Calculated properties

| formula | functional | remark | thermopower at 300 K [μV/K] |
|---|---|---|---|
| melt-quenched amorphous tungsten-copper (57 at.% W and 43 at.% Cu) | r2SCAN | a learned potential made the glass; the alloy has partly unmixed; some cells are partly ordered; not converged | 2.5 |
| amorphous Ta62Cu23Ir8Pt7 | r2SCAN | a learned potential made the glass; some cells are partly ordered; not converged | 2.0 |
| melt-quenched amorphous Ta4P | r2SCAN | a learned potential made the glass; not converged | -0.4 |
| melt-quenched amorphous tungsten-aluminum-tantalum (75 at.% W, 18 at.% Al and 7 at.% Ta) | r2SCAN | a learned potential made the glass; some cells are partly ordered; not converged | -1.0 |
| glassy nickel-boron-phosphorus (52 at.% Ni, 40 at.% B and 8 at.% P) | r2SCAN | a learned potential made the glass; not converged | 2.4 |
| melt-quenched amorphous nickel-tantalum-aluminum-silicon (55 at.% Ni, 20 at.% Ta, 10 at.% Al and 15 at.% Si) | r2SCAN | a learned potential made the glass; not converged | 1.4 |
| melt-quenched amorphous zirconium-copper-phosphorus (68 at.% Zr, 14 at.% Cu and 18 at.% P) | r2SCAN | a learned potential made the glass; not converged | 1.4 |
| amorphous W60Zr40 | r2SCAN | a learned potential made the glass; not converged | 3.7 |
| melt-quenched amorphous tantalum-silicon (77 at.% Ta and 23 at.% Si) | r2SCAN | a learned potential made the glass; not converged | 1.3 |
| melt-quenched amorphous nickel-boron (63 at.% Ni and 37 at.% B) | r2SCAN | a learned potential made the glass; not converged | 2.8 |
| amorphous Ni54N27Zr19 | r2SCAN | a learned potential made the glass; the alloy has partly unmixed; not converged | 7.8 |
| melt-quenched amorphous tungsten-niobium-boron (57 at.% W, 12 at.% Nb and 31 at.% B) | r2SCAN | a learned potential made the glass; not converged | -2.1 |
| glassy nickel-iridium-silicon-nitrogen (53 at.% Ni, 29 at.% Ir, 5 at.% Si and 13 at.% N) | r2SCAN | a learned potential made the glass; not converged | 1.6 |
| melt-quenched amorphous molybdenum-tungsten-boron (52 at.% Mo, 33 at.% W and 15 at.% B) | r2SCAN | a learned potential made the glass; not converged | -2.0 |
| melt-quenched amorphous nickel-zirconium-titanium (64 at.% Ni, 19 at.% Zr and 17 at.% Ti) | r2SCAN | a learned potential made the glass; some cells are partly ordered; not converged | 0.3 |
| melt-quenched amorphous tungsten-iridium (63 at.% W and 37 at.% Ir) | r2SCAN | a learned potential made the glass; some cells are partly ordered; not converged | -1.7 |